First-principles data

HfTiP (space group P-62m, no. 189)
functional: BEEF-vdW
DOS near EF (about ±0.2 eV): 0.942 states/eV per atom

Ag3Co (space group I4/mmm, no. 139)
functional: DFT (PBEsol)
remark: not the ground state
DOS near EF (about ±0.2 eV): 1.199 states/eV per atom
mean magnitude of the group velocity on the Fermi surface: 2.117 10⁵ m/s
spin polarization near EF: -76.88 %
Voigt–Reuss–Hill shear modulus: 40.55 GPa
polycrystalline Young's modulus (Hill): 110.1 GPa
c11: 154.7 GPa

Pt2Si (space group I4/mmm, no. 139)
functional: HISS
DOS near EF (about ±0.2 eV): 0.195 states/eV per atom
mean magnitude of the group velocity on the Fermi surface: 13.09 10⁵ m/s

NbIn2 (space group P4/mmm, no. 123)
functional: DFT (r2SCAN)
DOS near EF (about ±0.2 eV): 0.338 states/eV per atom
mean magnitude of the group velocity on the Fermi surface: 6.270 10⁵ m/s
isotropically averaged Drude plasma energy: 4.248 eV
unscreened plasma energy in the basal plane: 5.031 eV
ħω_p,c: 1.876 eV
orientationally averaged ρλ figure of merit: 19.33 10⁻¹⁶ Ω m²

HfAu2Cu (space group P4/mmm, no. 123)
functional: hybrid DFT (HSE06)
DOS near EF (about ±0.2 eV): 0.566 states/eV per atom
mean magnitude of the group velocity on the Fermi surface: 5.388 10⁵ m/s

B5N2PAs2 (space group R3m, no. 160)
functional: DFT (r2SCAN)
DOS near EF (about ±0.2 eV): 0.027 states/eV per atom

AgCu2Al3 (space group P-3m1, no. 164)
functional: BLYP
DOS near EF (about ±0.2 eV): 0.354 states/eV per atom

TaMo3 (space group Immm)
functional: DFT (PBEsol)
DOS near EF (about ±0.2 eV): 0.469 states/eV per atom
mean magnitude of the group velocity on the Fermi surface: 7.449 10⁵ m/s

Sr3MgN (space group Pm-3m, no. 221)
functional: DFT (r2SCAN)
DOS near EF (about ±0.2 eV): 0.713 states/eV per atom
isotropically averaged Drude plasma energy: 3.065 eV
orientationally averaged ρλ figure of merit: 23.66 10⁻¹⁶ Ω m²

L12 TaCo3 (space group Pm-3m, no. 221), +1.5% equibiaxial strain in (001), other strain components zero
functional: DFT (PBEsol)
DOS near EF (about ±0.2 eV): 1.033 states/eV per atom
mean magnitude of the group velocity on the Fermi surface: 2.437 10⁵ m/s
E_strain: 9.712 meV per atom
average in-plane stress (tensile positive): 8.559 GPa

NiAu3 (space group I4/mmm)
functional: HSEsol
DOS near EF (about ±0.2 eV): 0.342 states/eV per atom

HfRu2In (space group Fm-3m, no. 225)
functional: rev-vdW-DF2
DOS near EF (about ±0.2 eV): 1.055 states/eV per atom
mean magnitude of the group velocity on the Fermi surface: 2.888 10⁵ m/s

RhCu3Al4 (space group P4/mmm, no. 123)
functional: optB86b-vdW
DOS near EF (about ±0.2 eV): 0.349 states/eV per atom

D019 Ti3Sn (space group P63/mmc, no. 194)
functional: hybrid DFT (HSE06)
DOS near EF (about ±0.2 eV): 0.792 states/eV per atom

C5Sn3 (space group R3m, no. 160)
functional: AM05
DOS near EF (about ±0.2 eV): 0.147 states/eV per atom

CaCd5As4 (space group P-3m1), on the lattice of CaMg5As4
functional: DFT (r2SCAN)
DOS near EF (about ±0.2 eV): 0.073 states/eV per atom

V2MoAu (space group P4/mmm, no. 123)
functional: AM05
DOS near EF (about ±0.2 eV): 1.107 states/eV per atom
mean magnitude of the group velocity on the Fermi surface: 2.699 10⁵ m/s

Sc3PtIn2 (space group P4/mmm, no. 123)
functional: DFT (r2SCAN)
remark: doubtful
DOS near EF (about ±0.2 eV): 0.594 states/eV per atom

W4MoAl (space group P4/mmm)
functional: DFT (r2SCAN)
DOS near EF (about ±0.2 eV): 0.947 states/eV per atom
isotropically averaged Drude plasma energy: 4.325 eV
unscreened plasma energy in the basal plane: 4.056 eV
ħω_p,c: 4.818 eV
orientationally averaged ρλ figure of merit: 9.741 10⁻¹⁶ Ω m²
ρλ figure of merit for basal-plane transport: 11.81 10⁻¹⁶ Ω m²

Ti2W (space group I4/mmm, no. 139), biaxially strained by -1.5% in the (001) plane
functional: r²SCAN+SOC
DOS near EF (about ±0.2 eV): 1.535 states/eV per atom
mean magnitude of the group velocity on the Fermi surface: 2.781 10⁵ m/s
E_strain: 5.199 meV per atom
average in-plane stress (tensile positive): -3.478 GPa

TaMoRu3Pt3 (space group P-6m2)
functional: BLYP
DOS near EF (about ±0.2 eV): 0.618 states/eV per atom

Sc2SiTe (space group R-3m, no. 166), biaxially strained by +2% in the (10-10) plane
functional: DFT (PBEsol)
DOS near EF (about ±0.2 eV): 0.238 states/eV per atom
mean magnitude of the group velocity on the Fermi surface: 5.254 10⁵ m/s
E_strain: 6.680 meV per atom
average in-plane stress (tensile positive): 2.323 GPa

TaWMo2 (space group Cmmm)
functional: DFT (PBEsol)
DOS near EF (about ±0.2 eV): 0.427 states/eV per atom
mean magnitude of the group velocity on the Fermi surface: 7.407 10⁵ m/s
Voigt–Reuss–Hill shear modulus: 120.0 GPa
polycrystalline Young's modulus (Hill): 313.7 GPa
isotropically averaged Drude plasma energy: 7.082 eV
orientationally averaged ρλ figure of merit: 9.019 10⁻¹⁶ Ω m²

Ta2SiP3 (space group P-4m2, no. 115), keeping the Hf2SiP3 lattice
functional: TM
DOS near EF (about ±0.2 eV): 0.296 states/eV per atom

GaAlNAs (space group P2221)
functional: OFR2
remark: doubtful: the average over energy may be far from the value at the Fermi level itself, and can even change the other way
DOS near EF (about ±0.2 eV): 0.167 states/eV per atom

MoCo (space group P4/mmm, no. 123), biaxially strained by -2% in the (001) plane
functional: BEEF-vdW
DOS near EF (about ±0.2 eV): 0.656 states/eV per atom
mean magnitude of the group velocity on the Fermi surface: 5.429 10⁵ m/s
E_strain: 15.04 meV per atom
average in-plane stress (tensile positive): -9.343 GPa

ScRuRhGa (space group F-43m)
functional: TPSS
DOS near EF (about ±0.2 eV): 0.656 states/eV per atom
mean magnitude of the group velocity on the Fermi surface: 4.285 10⁵ m/s

BeCuGe2As4 (space group I-42m, no. 121)
functional: r²SCAN+SOC
DOS near EF (about ±0.2 eV): 0.377 states/eV per atom

Y3Fe2Cd (space group P4/mmm, no. 123)
functional: DFT (r2SCAN)
remark: doubtful: it relaxed to a cell whose proportions differ from the given one's by over 8%
DOS near EF (about ±0.2 eV): 0.918 states/eV per atom
spin polarization near EF: -12.89 %
Voigt–Reuss–Hill shear modulus: 31.41 GPa
polycrystalline Young's modulus (Hill): 80.27 GPa
c11: 90.94 GPa
c12: 50.91 GPa

HfNi4Ga (space group Cmmm, no. 65)
functional: BEEF-vdW
DOS near EF (about ±0.2 eV): 0.682 states/eV per atom

Hf3Sc2Zn (space group P4/mmm, no. 123)
functional: DFT (LDA)
DOS near EF (about ±0.2 eV): 1.035 states/eV per atom

La7Zn (space group Fm-3m)
functional: WC
remark: doubtful
DOS near EF (about ±0.2 eV): 1.124 states/eV per atom